We ran r²SCAN+rVV10 on LuY5Cu6Ge6 in No. 156 (no spin) and found that its shear modulus of elasticity is 53.6 GPa and its Young's modulus E is 135 GPa.
When MnRuGa6 in No. 31 is calculated with r²SCAN, the magnetization M is 0.00 μ_B/atom.
When BaCaPtAs2 in No. 186 is calculated with r²SCAN, the heat of formation is -1.08 eV atom⁻¹.
We ran r²SCAN+rVV10 on Li3MnBiTe in No. 166 and found that its maximum local magnetic moment is 4.36 Bohr magnetons, its saturation magnetization is 0.00 T and its energy by which FM order is favored over the best competing order is -70 meV per magnetic atom.
We ran r²SCAN+rVV10 on Zr2SnS6 in No. 12 and found that its heat of formation is -1.33 eV atom⁻¹.
When Co5Al in No. 189 is calculated with r²SCAN, the bulk elastic modulus is 203 GPa.
We ran r²SCAN on Ca4AuSb3 in No. 15 and found that its density ρ is 4.63 g/cm³, its ΔE vs. competing phases is 50 meV per atom and its cohesive energy of the solid is 3.49 eV atom⁻¹.
We ran r²SCAN on Sm2MoMn2FeGe4 in P-4m2 and found that its density ρ is 7.71 g/cm³ and its N(E_F) is 0.263 per eV per atom.
We ran r²SCAN+rVV10 on CoCu2GeAs3 in No. 13 and found that its magnetization M is 0.00 μ_B/atom.
We ran HSE on double perovskite Nd2ZnIrO6 (remark: 4f levels left out) and found that its computed band-gap energy is 1.51 eV.
We ran r²SCAN on Li5BiO in No. 67 and found that its magnetization M is 0.00 μ_B/atom.
When Y9Fe4Ni2 (001) in No. 2 is calculated with r²SCAN, the WF is 3.12 eV.
We ran r²SCAN+rVV10 on CoAu2Te5 in P2/m and found that its cell volume per atom is 24.5 A^3/atom.
When LiCu3Ga4S8 in No. 81 is calculated with r²SCAN, the shear modulus of elasticity is 35 GPa and the Young's modulus E is 92 GPa.
We ran r²SCAN on Fe3Rh4In in No. 123 and found that its cell volume per atom is 14.2 A^3/atom.
When Zr2O in Pnnm is calculated with r²SCAN, the cell volume per atom is 15.9 A^3/atom.
When AgGa2ZrO6 in No. 10 is calculated with r²SCAN, the magnetization M is 0.00 μ_B/atom.
We ran r²SCAN on ordered PrMn2Ge0.25Si0.75C in No. 6 (remark: 4f levels left out) and found that its computed band-gap energy is 0.00 eV.
When Y4B in P-31m is calculated with r²SCAN (remark: the magnetic order is undecided), the maximum local magnetic moment is 0.36 Bohr magnetons, the saturation magnetization is 0.05 T, the Fermi-level spin polarization magnitude is 14 % and the energy by which FM order is favored over the best competing order is -4 meV per magnetic atom.
We ran r²SCAN+rVV10 on LaNbF7 in No. 15 and found that its magnetization M is 0.00 μ_B/atom.
When NaBaTaTcO6 in No. 216 is calculated with HSE, the computed minimum direct energy gap is 2.08 eV, the density ρ is 7.04 g/cm³ and the ΔE vs. competing phases is 20 meV per atom.
We ran r²SCAN+U+rVV10 on V2WO7 in P21 and found that its heat of formation is -2.33 eV atom⁻¹.
When Nb7C2 in C2/m is calculated with r²SCAN, the cell volume per atom is 15.6 A^3/atom.
When Tl3HgNi4O14 in No. 166 is calculated with r²SCAN, the heat of formation is -0.76 eV atom⁻¹.
When AgAlTi2O6 in No. 157 is calculated with r²SCAN, the heat of formation is -2.80 eV atom⁻¹.
In experiments on AlF3 (R-3c), the density is 3.07 g/cm³ (288 to 298 K) and the cohesive energy is 5.35 eV per atom (heats of formation). When α-AlF3 in R-3c is calculated with r²SCAN, the density ρ is 3.24 g/cm³ and the cohesive energy of the solid is 5.43 eV atom⁻¹.
When LiMnCoSb in No. 216 is calculated with r²SCAN, the shear modulus of elasticity is 62 GPa and the Young's modulus E is 157 GPa.
We ran r²SCAN on the (001) surface of Cu4Ti3S6 in P21/m (remark: perhaps lowered by a distortion) and found that its E_surf is 0.60 J/m².
When MgZn3O4 in Cm is calculated with r²SCAN, the density ρ is 5.00 g/cm³, the ΔE vs. competing phases is 25 meV per atom and the cohesive energy of the solid is 4.13 eV atom⁻¹.
We ran r²SCAN+U on Ca2La2Cu3O8 in I4/mmm and found that its shear modulus of elasticity is 74 GPa and its Young's modulus E is 189 GPa.
When SiAs2Se5 in No. 2 is calculated with r²SCAN+rVV10, the computed band-gap energy is 1.65 eV.
We ran r²SCAN on Cr6Ga2GeCN2 in No. 63 and found that its maximum local magnetic moment is 2.37 Bohr magnetons, its saturation magnetization is 0.00 T, its Fermi-level spin polarization magnitude is 0.00 % and its energy by which FM order is favored over the best competing order is -136 meV per magnetic atom.